Computed values

compound & case & functional & result \\
\hline
aqueous [TiF3(OH)(H2O)2] & distorted octahedral, singlet & ωB97M-V/SMD//B3LYP-D4 with no outer waters & Ti partial atomic charge (IAO) 1.61 e; mean IAO partial charge on the F ligands -0.53 e; mean q$_{IAO}$ per H₂O ligand 0.15 e; net IAO charge on coordinated hydroxide -0.31 e; most positive H atomic charge (IAO) 0.437 e \\
aqueous species TiO(C$_3$H$_4$O$_4$)(H$_2$O)$_4$²⁺ & distorted octahedral, singlet, ligand bound by 1 carboxyl O, protonated at carboxyl O ×2; ligand, in any protonation state: malonate & ωB97M-V/SMD//B3LYP-D4 with no outer waters & Ti partial atomic charge (IAO) 1.45 e; intrinsic atomic orbital charge on the malonate ligand 0.22 e; mean q$_{IAO}$ per H₂O ligand 0.21 e; IAO atomic charge of the oxido ligand -0.53 e; most positive H atomic charge (IAO) 0.457 e \\
[Ti(H$_3$SiO$_4$)(OH)$_3$(H$_2$O)$_2$]⁰(aq) & distorted octahedral, singlet, ligand bound by 1 O, protonated at O ×3; ligand, in any protonation state: silicate & ωB97M-V/SMD//B3LYP-D4 with no outer waters & Ti partial atomic charge (IAO) 1.48 e; net charge on the H$_3$SiO$_4$ ligand from IAO population analysis -0.51 e; IAO group charge averaged over the hydroxide ligands -0.40 e; mean q$_{IAO}$ per H₂O ligand 0.12 e; most positive H atomic charge (IAO) 0.434 e \\
aqueous species TiF(H$_2$O)$_5$²⁺ & octahedral, one unpaired electron & ωB97M-V/SMD//B3LYP-D4 with no outer waters & Ti partial atomic charge (IAO) 1.49 e; IAO partial charge on coordinated F -0.51 e; mean q$_{IAO}$ per H₂O ligand 0.21 e; most positive H atomic charge (IAO) 0.448 e; electron spin population at the titanium centre 1.00 \\
aqueous [Ti(C2H4NO2)(OH)3(H2O)] & distorted octahedral, singlet, ligand bound by 1 O on N and 1 carbonyl O, protonated at amide N; ligand, in any protonation state: acetohydroxamate & ωB97M-V/SMD//B3LYP-D4 with no outer waters & Ti partial atomic charge (IAO) 1.46 e; intrinsic atomic orbital charge on the acetohydroxamate ligand -0.37 e; IAO group charge averaged over the hydroxide ligands -0.41 e; aqua ligand charge (IAO) 0.12 e; most positive H atomic charge (IAO) 0.427 e \\
[Ti(C$_3$H$_3$O$_4$)$_2$(OH)$_2$(H$_2$O)]⁰(aq) & distorted octahedral, singlet, ligand bound by 3 carboxyl O, protonated at carboxyl O ×2; ligand, in any protonation state: malonate & ωB97M-V/SMD//B3LYP-D4 with no outer waters & Ti partial atomic charge (IAO) 1.49 e; mean intrinsic atomic orbital charge per malonate ligand -0.50 e; IAO group charge averaged over the hydroxide ligands -0.32 e; aqua ligand charge (IAO) 0.16 e; most positive H atomic charge (IAO) 0.444 e \\